a free-standing (-201) film of 6 cation layers cut from θ (C2/m) Al2O3, indexed on a 11.8 × 2.9 × 5.6 Å cell, 2×1 cell, with 2 H2O taken up on each face per 41 Å² cell by one-shot HSE06 on r2SCAN+rVV10 orbitals and geometries (remark: not checked against measurements) => energy relative to bulk corundum (α phase, R-3c) and isolated H2O at 0 K 24.4 meV per cation, parent-phase energy relative to α-corundum (R-3c) 45.1 meV per cation
HfO2 in Pca21, Si on Hf's site, net spin 1 μB at charge +1 and 0 μB at charge 0 by HISS (remark: such values missed their lab check) => vertical emission energy for radiative electron capture at charge state +1 3.62 eV, vertical optical transition energy for hole ionization at q = +1 3.35 eV
the aqueous cleavage of the Ta-O bond of TaO(OH)2-OTaO(OH)2 (a cluster model of Ta2O5) by two HF, 3 further explicit waters, etchant at 1 mol/L, its parts already together, a path on which the metal first binds the new group by ωB97M-V/SMD//B3LYP-D4 (remark: this method missed its lab check; no saddle was found, so a constrained structure stands in for it; includes the metal's uptake of water; the metal may hold too few waters; forms with a further bridge, which can be much lower, were left out) => ΔG_TS4 relative to the sum of the isolated reactants (Ta-O scission, T = 25 °C) -106.1 kJ/mol
the aqueous conversion of [MoO(C3H2O4)(H2O)3] (distorted octahedral, singlet, ligand bound by 2 carboxyl O) to [Mo(C3H2O4)(OH)2(H2O)2] (octahedral, triplet, ligand bound by 2 carboxyl O), balanced by liquid water; ligand, in any protonation state: malonate by PBE0-D3(BJ)/SMD//B3LYP-D4 with no outer waters (remark: not checked against measurements) => standard Gibbs energy change (ΔG°, 25 °C) -13.0 kJ/mol
added Re atom in a-Mo2C, atom relaxed after insertion at the largest voids, unweighted mean over sites by RPBE on r2SCAN geometries (remark: the same calculation in r2SCAN missed its lab check; a learned potential made the glass; other atoms move most in some hops; single hops understate the barrier to diffusion) => activation energy of the lowest-barrier elementary jump 1.97 eV, dissolution energy at the saddle point of the lowest-barrier hop, relative to bulk Re 3.23 eV
trigonally bonded (sp²) a-BN, reaction B-N + H2S → B-SH + H-N of one molecule with one B-N bond, attack at the B of one BN3 unit, 1.46 Å bond taken as typical, leaving N shared by 3 B at 121° and 129° to this bond by r2SCAN+rVV10 (remark: this method missed its lab check on reaction energies; the glass is a bond-switching model) => free energy change of the reaction at 25 °C with every gaseous species at 1 bar 1.03 eV, free energy change of the reaction at 400 °C with every gaseous species at 1 bar 1.67 eV, free energy change of the reaction at 900 °C with every gaseous species at 1 bar 2.49 eV
the aqueous cleavage of the Si-O bond of SiF3-OAl(OH)2(H2O) (a cluster model of a silicate of Al) by HF with H3O⁺, 3 further explicit waters, etchant at 1 mol/L, its parts already together, associative path by PBE0-D3(BJ)/SMD//B3LYP-D4 (remark: this method missed its lab check; includes the metal's uptake of water; the metal may hold too few waters; forms with a further bridge, which can be much lower, were left out) => relative free energy ΔG of the adduct INT3 at 25 °C with the separated reactants as reference -48.1 kJ/mol, ΔG‡ of TS4 measured from the separated reactants at 25 °C (step with 2 H transfers) -43.6 kJ/mol, Gibbs free energy change from the separated reactants to the fourth intermediate (an adduct) at 25 °C -58.1 kJ/mol, Gibbs free energy of the fifth transition state (Si–O bond cleavage) relative to the separated reactants at 25 °C -10.8 kJ/mol, ΔG_PC relative to isolated reactants (T = 25 °C) -34.1 kJ/mol
the reaction Ru(acac)3* → Ru(acac)2* + acac* on Ru(10-15) precovered with 5.9 NH per nm², 1.69 nm² cell, acac: acetylacetonate by optB88-vdW//rev-vdW-DF2 (remark: the same calculation in rev-vdW-DF2 missed its lab check on clean surfaces' barriers; the layer rearranges into a higher form than its reference, and a lower one may exist; the search may have missed a lower arrangement of the layer) => activation energy from the adsorbed reactant 0.33 eV, saddle-point energy with respect to the gaseous reactant -2.29 eV
zinc-blende Si0.5Ge0.5 in F-43m, cubic, complex of Sb substituting for Si and the F interstitial, 0 charge state in the ordered alloy by r2SCAN (remark: such values missed their lab check; one k-point can split like atoms by about 0.3 eV) => initial-state ΔBE(Ge 2p) vs. defect-free crystal (single atom at r = 3.9 Å from defect center) 0.18 eV, initial-state ΔBE(Si 2p) vs. defect-free crystal (single atom at r = 4.2 Å from defect center) 0.06 eV, ΔE_B(Si 2p) relative to the perfect crystal (initial state, mean of 2 atoms 5.0 Å from the defect centre) 0.09 eV, initial-state ΔBE(Ge 2p) vs. defect-free crystal (single atom at r = 5.0 Å from defect center) -0.31 eV, initial-state ΔBE(Si 2p) vs. defect-free crystal (single atom at r = 5.1 Å from defect center) 0.09 eV, initial-state ΔBE(Ge 2p) vs. defect-free crystal (single atom at r = 5.4 Å from defect center) -0.12 eV
reactant complex (RC) of the protolysis Ta(OH)I4(g) + H2O(g) → Ta(OH)2I3(g) + HI(g), singlet state by ωB97X-D3(BJ) => ΔS(298 K, 1 bar) relative to separated reactants -141.2 J/(mol K), Σq_Hirshfeld (atoms of reactant 1) -0.20 e
a-SiO2 (4.1 OH/nm²), band of the symmetric Si-O stretch of OH bonded to Si (one mode per cell) at the reacting site before the step O-H* + (O)2Hf(NEtMe)2* → (O)3Hf(NEtMe)* + HNEtMe (earlier: Hf(NEtMe)4 binds at O-H and loses NEtMe as HNEtMe, then the grafted group loses NEtMe as HNEtMe to another O-H), in-plane cell area of 1.5 nm² by r2SCAN+rVV10 (remark: one small patch, and a learned potential made the glass) => mean bond length ⟨r⟩ of the stretching bonds 1.621 Å, Cartesian interatomic force constant along the bond 27.2 eV/Å², relative contribution of the named vibration to the band 65 %
4H-silicon carbide, complex of Be substituting for Si and P substituting for C, 4H polytype, charge 0, spin 1/2, on the hexagonal site of Si and the quasi-cubic site of C, about C1 symmetry, nucleus: C with 1 Be at 1.81 Å and 3 Si at 1.85 to 1.86 Å, 2.95 Å from the atom with the most spin by HSE06 => ¹³C isotropic hyperfine parameter a_iso 12.9 MHz, dipolar part of the ¹³C hyperfine interaction, (A∥ − A_iso)/2 7.40 MHz, spin-up minus spin-down electron count in the atom's Voronoi cell 0.070 electrons, spin-up minus spin-down s occupation in the atom's PAW sphere 0.003 electrons, p-projected spin magnetization within the atom's PAW sphere 0.041 electrons
amorphous Ga2O3, Ga atom (neighbours O at 1.86, 1.87 and 1.88 Å; H at 1.62 Å; nearest metal Ga at 3.03 Å; 1.62 Å from the defect) at an O vacancy holding two H (charge +2; as one H on metal and a hydroxyl; the missing O was bonded to 3 Ga; nearest metals Ga at 1.7 Å, Ga at 2.1 Å, Ga at 2.9 Å, Ga at 3.3 Å and Ga at 3.4 Å) by r2SCAN (remark: not checked against measurements; a learned potential made the glass; without the cell's charged background, about 0.2 eV higher per unit of positive charge; with the core hole its sign may differ) => initial-state Ga 1s core-level binding energy shift relative to the Ga average in the defect-free film 0.69 eV, initial-state contribution to the Ga 1s binding energy shift, referenced to the same atom with no defect present 0.43 eV
wurtzite GaN in P63mc, As on N's site next to P on N's site, charge +1, spin 1/2, about C1 symmetry, nucleus: Ga with 2 N at 1.87 Å, 1 P at 2.23 Å and 1 As at 2.30 Å, 2.3 Å from the atom with the most spin by DD-PBE0 on HSE06 geometries (remark: the isotropic part lacks core polarization) => Fermi contact term for ⁶⁹Ga -53.6 MHz, anisotropic part (A∥ − a_iso)/2 of the ⁶⁹Ga hyperfine interaction 27.1 MHz
isolated Cu adatom on 1 ML pseudomorphic Pd/Cu(111) by transition-state theory on r2SCAN+rVV10 (remark: not checked against measurements; the adatom is metastable, as it's lower once it enters or rearranges the surface; the adatom is partly embedded, or the surface buckles under it; the added element's arrangement is assumed; the prefactor is assumed, and may be tenfold off) => rate per path of the adatom exchange mechanism with a surface-layer atom at 25 °C 0.0033 s⁻¹, rate per path of the adatom exchange mechanism with a surface-layer atom at 100 °C 4.8 s⁻¹, rate per path of the adatom exchange mechanism with a surface-layer atom at 250 °C 21000 s⁻¹, rate per path of the adatom exchange mechanism with a surface-layer atom at 400 °C 2.4e+06 s⁻¹
atomic I on Si-terminated TaSi2(10-12) with 7.9 Si per nm² preadsorbed, in-plane cell area 1.53 nm² by rev-vdW-DF2 (remark: the surface itself rearranges) => total net Bader charge summed over the adsorbate atoms -0.46 e, ΔΦ_ads 0.10 eV, highest adsorbate normal-mode frequency (harmonic approximation) 144 cm-1
gas-phase insertion pathway from MoOCl3 + SiF2 to MoO(SiClF2)Cl2 by PBE0-D3(BJ)//ωB97X-D3(BJ) (remark: the same calculation in ωB97M-V missed its lab check on activation energies) => doublet-path TS enthalpy at 298 K, elementary step 2 of 2, from separated reactants -124.6 kJ/mol
hydroxylated bixbyite Y2O3(111), with 3.1 bridging OH per nm², etch step *Y + *OH + HF(g) + NH3(g) → *Y-F + H2O(g) + NH3(g) (HF turning OH into H2O, with NH3 as the proton's relay), surface area of 1.94 nm² per cell by r2SCAN+rVV10 => new Y–F bond length in the product 2.35 Å
As vacancy in the interfacial region of pseudomorphic In0.5Al0.5As on In0.5Ga0.5As(001), z = 6.6 Å into In0.5Ga0.5As, with z = 0 at interface 1, site surrounded by 2 Ga and 2 In nearest neighbours by HISS (remark: one site in one model; a metastable level in HSE06; the same calculation in HSE06 missed its lab check) => thermodynamic charge transition level ε(+3/+2) referenced to the In0.5Ga0.5As valence band maximum 0.17 eV
a-Na2Si2O5, one H2O molecule, at one cell's bottleneck, in a ring of 4 Na, 2 Si and 6 O atoms, centred 1.45 Å from the nearest atom of the undisturbed glass, closest contact H to O 1.53 Å by transition-state theory on r2SCAN+rVV10 (remark: not checked against measurements; a learned potential made the glass; bonds of the glass change; for the intact gas, which may also react with the glass; a lower path may be missing; uncertain by an order of magnitude or more; a real film may be far more permeable) => log₁₀ gas permeability in mol·m/(m²·s·Pa), that cell, dilute limit, 200 °C -13.2, log₁₀ gas permeability in mol·m/(m²·s·Pa), that cell, dilute limit, 400 °C -14.0
Zn+W co-substituted rocksalt GaN (cation-site fractions: 37.5% Zn, 12.5% W), cell and ions relaxed to zero stress, single Ga24Zn18W6N48 SQS cell by HSE06 on r2SCAN+rVV10 geometries (remark: not checked against measurements) => valence band edge relative to the wurtzite VBM, with levels aligned at the anions -1.12 eV, conduction band minimum relative to that of the wurtzite phase, anion-aligned 0.84 eV
wurtzite aluminum nitride in P63mc, hexagonal, S substituting for N, charge 0, spin 1/2, about Cs symmetry, nucleus: Al with 4 N at 1.88 to 1.91 Å, 3.26 Å from the atom with the most spin by DD-PBE0 on HSE06 geometries => ²⁷Al quadrupolar coupling constant -2.53 MHz, spin-up minus spin-down electron count in the atom's Voronoi cell 0.012 electrons
Mg-doped GaP (F-43m, 7.7×10²⁰ cm⁻³, 3.12% of Ga sites substituted), neutral dopants arranged periodically, fixed undoped r2SCAN cell, without spin-orbit interaction by r2SCAN (remark: not checked against measurements) => rigid-band E_V − E_F of the undoped host at the same hole density 0.216 eV, rigid-band DOS at E_F of the host at the same p-type carrier concentration 5.5e+21 per eV per cm³
AlH(CH3) adsorbed on the Cl-precovered (5.9 nm⁻²), Al/Rh-terminated RhAl(110) surface, in-plane cell area 1.01 nm² by r2SCAN+rVV10//rev-vdW-DF2 (remark: the same calculation in rev-vdW-DF2 missed its lab check on clean surfaces) => E_f relative to Al(s) and CH4(g) -1.56 eV